MACE-MPA-0 (machine-learned potential) predicts that a (110) slab of W₄Ir₅Zn intermetallic (space group P4/mmm, no. 123) (7.8 Å film) has a surface energy σ of 2.9 J/m^2.
r2SCAN predicts that the (001) surface of YAuSi (space group Pnma) (7.7 Å film) has a density of states N(E) averaged over approximately EF ± 0.2 eV of 0.560 states/eV per atom.
rVV10 predicts that Ta2WS5Se (space group Cm) has a mean atomic volume of 20 Å^3/atom.
r2SCAN gives a (112̄0) slab of RhCo₃Pt intermetallic (space group R3m, no. 160) (3.9 Å film) a mean nearest-neighbour (NN) spacing of 2.377 Å, a geometric slab thickness excluding atomic radii of 2.768 Å and a minimum nearest-neighbour distance of 2.169 Å.
HISS predicts that the sodium manganese oxide NaMn₃O₆ (space group C2/m, no. 12) has a maximum site-projected spin moment of 2.830 Bohr magnetons.
r2SCAN predicts that the (10-10) surface of Mg3RhCu2 (space group P-3m1) (3.8 Å film) has a density of states N(E) averaged over approximately EF ± 0.2 eV of 0.485 states/eV per atom.
r2SCAN+rVV10 gives a (100) slab of cobalt chromium arsenide CoCrAs₂ (space group Pmn2₁, no. 31) (6.9 Å film) an E_vac − EF of 4.8 eV.
LDA gives a (100) slab of Nb₈V₂Mo intermetallic (about 8 Å thick (on the ordered crystal's own axes), with W for the outermost V) a computed band-gap energy of 0.0 eV.
LDA gives NiSi (space group P4/mmm) a density of states N(E) averaged over approximately EF ± 0.2 eV of 0.442 states/eV per atom and a mean carrier speed at the Fermi energy of 4.586 10⁵ m/s.
MACE-MPA-0 (machine-learned potential) predicts that a neutral Ag-on-Sc antisite defect (14-fold site) in Sc₄Pd₂AgGa intermetallic (space group R3̄m, no. 166) (32-atom cell, from the pure elements) has an E_f of 0.7 eV.
PBEsol+D3(BJ) gives a (112̄0)-oriented ordered ZnS₀.₂₅Se₀.₇₅ surface (space group P3m1, no. 156) (7.9 Å film) an electron affinity (EA) of 3.6 eV.
r2SCAN predicts that RuRhZnSn (space group F-43m) has a density of states N(E) averaged over approximately EF ± 0.4 eV of 0.321 states/eV per atom.
HISS predicts that a (010) slab of nickel tin antimonide Ni₂SnSb (about 10 Å thick (on the ordered crystal's own axes)) has an E_vac − EF of 4.7 eV.
mBEEF predicts that a neutral Zn-on-Li antisite defect in rubidium lithium zinc selenide RbLiZnSe₂ (space group I4̄m2, no. 119) (25-atom cell) has a computed largest gap near EF of 2.624 eV and a computed energy gap between occupied and unoccupied states of 0.000 eV.
HSE06 predicts that Al8 Ca1 Cu2 Pt2 Sr3 (space group Cm, no. 8) has a density of states N(E) averaged over approximately EF ± 0.4 eV of 0.355 states/eV per atom and a ΔE_mix vs. Amm2 Sr₂PtCuAl₄ and Amm2 Ca₂PtCuAl₄ of 5.482 meV per atom.
r2SCAN predicts that a (110) slab of VFe₂Pt₃ intermetallic (space group P4/mmm, no. 123) (7.6 Å film) (remark: doubtful) has a computed band-gap energy of 0.0 eV.
PET-OMAD-S (machine-learned potential) gives TiPd₂Au₄ intermetallic (space group C2/m, no. 12) (remark: without LO-TO splitting) a top zone-centre optical mode of 231 1/cm.
rev-vdW-DF2 predicts that Ge2 O3 (space group R3̄, no. 148) has an effective mass of electrons of 1.36 m_e.
PBEsol gives the (110) surface of ZnMoO4 (space group P2/c) (3.6 Å film) an E_vac − E_VBM of 7.6 eV.
SOGGA11 gives Cu₂NiIn intermetallic (space group P4/nmm, no. 129) a computed band-gap energy of 0.0 eV.
HSE06 gives a (101̄0) slab of YCu₃Ga₂ intermetallic (space group P6₃/mmc, no. 194) (10.6 Å film) a computed band-gap energy of 0.0 eV.
r2SCAN+SOC gives the (11-20) surface of TiZnGa (space group P-6m2) (12.5 Å film) an E_vac − EF of 4.7 eV.
PBEsol predicts that the neutral C interstitial in Sc₂NiIn intermetallic (space group P4/mmm, no. 123) (32-atom cell, from the pure elements) has an E_f of -0.8 eV.
r2SCAN+D3(BJ) predicts that O on the F site (site 1 of 5) in sodium hafnium vanadium fluoride NaHf₂VF₁₁ (space group C2/m, no. 12) (1 in 22) (remark: doubtful: it includes the strain energy of another functional's geometry) has a substitutional energy of 0.7 eV.